{"compound": "the first intermediate in the aqueous cleavage of the Sn-O bond of Sn(OH)3-OSi(OH)3 (a cluster model of a silicate of Sn) by HCl", "system": "3 further explicit waters, etchant at 1 mol/L, its parts already together, a path on which the metal first binds the new group; at this point: with the bond whole and a new group other than water on the metal", "method": "ωB97M-V/SMD//B3LYP-D4", "Sn–O(leaving group) Wiberg bond index": 0.53, "IAO charge on the central Sn atom [e]": 1.84, "q_IAO(leaving O) [e]": -1.05, "new-bond Sn–Cl Wiberg index": 0.65}
{"compound": "bare C54 TiSi₂(001) surface", "system": "MoCl5 adsorbed on a full inhibitor layer of butanal (bound by butanal → C4H7O* + H*; 3.8 per nm²), less one molecule per cell,, 1.57 nm² cell, gas at 10 Pa", "method": "transition-state theory on r²SCAN+rVV10", "remark": "not checked against measurements; a better pose may have been missed; the slab has a lower form; with estimated vibrations", "log10 of the equilibrium fractional coverage by the intact molecule at 400 °C, ignoring reactions": -0.4}
{"compound": "one K atom on free-standing graphene with a divacancy whose 4 rim atoms are replaced by O", "system": "where it lands, in a periodic sheet of 70 atoms", "method": "r²SCAN+rVV10", "work function on the adatom side of the sheet [eV]": 2.75}
{"compound": "rutile TiO₂/HfO₂ (100) superlattice", "system": "1 and 3 cation planes in turn, stress-free, space group P2, the ideal rutile cell's axes, single domain at 0 K and fixed strain", "method": "r²SCAN+rVV10 with PBEsol's Born charges and ε∞", "remark": "this method missed its lab check; undoped rutile TiO2 comes out much too soft", "out-of-plane ε_r between E = ±1 MV/cm": 27.9, "induced polarization perpendicular to the layers at E = 1 MV/cm [μC/cm²]": 2.38, "capacitive energy density with an electric field of 1 MV/cm across the layers [J/cm³]": 1.19}
{"compound": "(Sr, H) co-doped anatase TiO₂ (1 Sr_Ti + 2 H_i in 16 f.u.)", "system": "lowest arrangement found, stress-free, space group C2, the ideal anatase cell's axes a ≤ b, single domain at 0 K and fixed strain", "method": "GGA-PBEsol", "remark": "the same calculation in r2SCAN+rVV10 missed its lab check", "secant permittivity along b between ±1 MV/cm": 45.7, "P_ind along b (E = 1 MV/cm, stiffer sense) [μC/cm²]": 3.96, "stored energy density U under an electric field of 1 MV/cm in the less polarizable sense along b [J/cm³]": 1.97, "change in polarization on applying 1 MV/cm along the softer of the ±b directions [μC/cm²]": 3.97, "energy storage density at 1 MV/cm along b, in the softer direction [J/cm³]": 1.98}
{"compound": "gaseous TiCl(NMe2)2", "system": "name: chlorobis(dimethylamido)titanium", "method": "r²SCAN-D4//ωB97X-D3(BJ)", "remark": "not checked against measurements; a ground state's spin is unsure", "adiabatic EA [eV]": 0.47, "first VDE of the corresponding monoanion [eV]": 0.87}
{"compound": "polar orthorhombic (Pca21) HfO₂ with Sn on 6.25% of the cation sites", "system": "(111) film at +2% biaxial strain, one quasi-random Hf30Sn2O64 cell", "method": "r²SCAN+rVV10", "Q_Bader(Sn), mean [e]": 2.58, "Q_Bader(Hf), mean [e]": 2.74, "Q_Bader(O), mean [e]": -1.36}
{"compound": "GaAs(110), with one OH on each top Ga and one H on each top As", "system": "surface As atom (bonded to H and 3 Ga; 1.6 Å below the surface's top heavy atom; one of 6 alike)", "method": "r²SCAN on r²SCAN+rVV10 geometries", "remark": "the surface is metastable, as it has a lower form", "Bader atomic charge q(As) in the electronic ground state [e]": -0.29, "Bader charge on core-ionised As, counting the hole's positive charge [e]": -0.38}
{"compound": "the gas-phase dissociation Cr(acac)3⁺ → Cr(acac)2⁺ + acac", "system": "acac: acetylacetonato", "method": "ωB97M-V//ωB97X-D3(BJ)", "remark": "not checked against measurements; a ground state's spin is unsure; spin-contaminated", "energy of dissociation at 0 K [eV]": 2.34}
{"compound": "rutile cell of 8 TiO₂ formula units in which 1 Al and 1 Sb occupy Ti sites", "system": "lowest arrangement found, stress-free, space group Imm2, the ideal rutile cell's axes a ≤ b, single domain at 0 K and fixed strain", "method": "r²SCAN+rVV10 with PBEsol's Born charges and ε∞", "remark": "this method missed its lab check; functionals disagree on whether it's polar; undoped rutile TiO2 comes out much too soft", "average static dielectric constant": 204, "ε_s along a": 252, "b-axis static dielectric constant": 252, "static k value in the c direction": 108}
{"compound": "reaction Ta(N(CH3)2)4(NH2)* → Ta(HN(CH3)2)(N(CH3)2)3(NH)* on N-terminated ε-TaN(10-11)", "method": "harmonic transition-state theory on RPBE//rev-vdW-DF2", "base-10 logarithm of the forward reaction rate constant in s⁻¹ at 200 °C": 3.4, "base-10 logarithm of the forward reaction rate constant in s⁻¹ at 300 °C": 4.9, "base-10 logarithm of the forward reaction rate constant in s⁻¹ at 400 °C": 6.0, "base-10 logarithm of the reverse reaction rate constant in s⁻¹ at 300 °C": 0.4}
{"compound": "[VO(C₂H₃O₂)(OH)₂(H₂O)](aq)", "system": "octahedral, singlet, ligand bound by 2 carboxyl O; ligand, in any protonation state: acetate", "method": "B3LYP-D4/C-PCM with 12 explicit outer waters", "average V–O(carboxyl) bond length [angstrom]": 2.119, "mean V=O distance [angstrom]": 1.576, "average V–OH bond length [angstrom]": 1.781, "average V–OH₂ bond length [angstrom]": 2.380, "number of hydrogen bonds donated to outer-sphere water molecules": 4, "hydrogen-bond number N_HB (donor: outer waters, acceptor: solute)": 5}
{"compound": "Si(CH3)3(N(CH3)2) adsorbed on W(110)", "method": "rev-vdW-DF2", "ZPE change on adsorption [eV]": 0, "q_Bader(ads) [e]": -0.07, "work function change upon adsorption at one adsorbate per 1.14 nm² [eV]": -1.35, "highest harmonic vibrational frequency of the adsorbate [cm^-1]": 3027}
{"compound": "gas-phase reaction Sn(OMe)4 + NH3 → Sn(NH2)(OMe)3 + MeOH", "method": "PBE0-D3(BJ)", "imaginary frequency of the transition state (absolute value) [cm^-1]": 1102, "breaking N-H bond length in the transition state [angstrom]": 1.287, "breaking Sn-O bond length in the transition state [angstrom]": 2.188, "forming O-H bond length in the transition state [angstrom]": 1.209, "forming Sn-N bond length in the transition state [angstrom]": 2.136}
{"compound": "gas-phase reaction Si(NMe2)3(Me-amd) → Si(NMe2)2(Me-amd) + NMe2", "system": "Me-amd: N,N'-dimethylacetamidinato", "method": "ωB97M-V//PBE0-D3(BJ)", "remark": "not checked against measurements", "reaction enthalpy for bond cleavage at 298 K [kJ mol⁻¹]": 362.4, "Gibbs energy change on reaction at 298 K and 1 bar [kJ mol⁻¹]": 300, "Gibbs energy change on reaction at 500 K and 1 bar [kJ mol⁻¹]": 257, "Gibbs energy change on reaction at 700 K and 1 bar [kJ mol⁻¹]": 216}
{"compound": "gas-phase silylation reaction AlCl₃ + SiHCl₃ → Al(SiCl₃)Cl₂ + HCl", "method": "CCSD(T)//ωB97X-D3(BJ)", "remark": "not checked against measurements", "reaction enthalpy ΔH_r (298 K) [kJ mol⁻¹]": 148.0}